First-principles data

vacant oxygen site near the boundary between amorphous Al2O3 and the (-201) face of β-phase Ga2O3, 1.1 Å into the amorphous Al2O3 from interface 1, at a site bonded to 3 Al by HISS (remark: one site in one model; shallow levels aren't counted; a lower structure may be missing) → stable charge with the Fermi level at the VBM of β-Ga2O3 2 e, preferred charge state for Fermi level at CBM (β-Ga2O3) 0.00 e